PBEsol predicts that the (110) surface of Li2IrGa (space group F-43m) (8.4 Å film) has a surface energy of 1.2 J/m2.
PBEsol gives the (11-20) face of ordered In0.4Ga0.4Al0.2As (space group R3m, No. 160) (4.1 Å thick film) a surface energy of 0.5 J/m2.
MACE-MPA-0 (machine-learned potential) predicts that the (110) face of MoGeSi (space group C2/m, No. 12) (12.0 Å thick film) has a surface energy of 1.9 J/m2.
LDA gives the (11-20) surface of InSc2N3 (space group P3m1) (5.2 Å film) a surface energy of 1.8 J/m2.
PBE gives the (010) face of Ta2O5 (space group Pmmn, No. 59) (6.6 Å thick film) a surface energy of 0.6 J/m2.
PET-OMat-S (machine-learned potential) gives the (001) face of FeRbS2 (space group C2/c, No. 15) (9.5 Å thick film) a surface energy of 0.4 J/m2.
MACE-MPA-0 (machine-learned potential) gives the (100) surface of η2-AlCu (space group C2/m) (5.9 Å film) a surface energy of 1.3 J/m2.
RPBE gives the (10-10) face of Ga3In2AlAs6 (space group P31m, No. 157) (12.3 Å thick film) (remark: doubtful: it includes the strain energy of another functional's geometry) a surface energy of 0.3 J/m2.
MACE-MPA-0 (machine-learned potential) predicts that the (11-20) face of InLiS2 (space group R3m, No. 160) (3.8 Å thick film) has a surface energy of 0.2 J/m2.
PBE+U gives the (100) face of ordered Zr0.5Ti0.5O2 (space group Pmn21, No. 31) (5.9 Å thick film) (remark: doubtful: it includes the strain energy of another functional's geometry) a surface energy of 0.4 J/m2.
PBEsol predicts that the (100) face of TiLaSi2 (space group Pmn21, No. 31) (5.6 Å thick film) has a surface energy of 1.3 J/m2.
PBE+D3(BJ) predicts that the (10-10) face of wurtzite AlP (10.0 Å thick film) (remark: doubtful: it includes the strain energy of another functional's geometry) has a surface energy of 1.1 J/m2.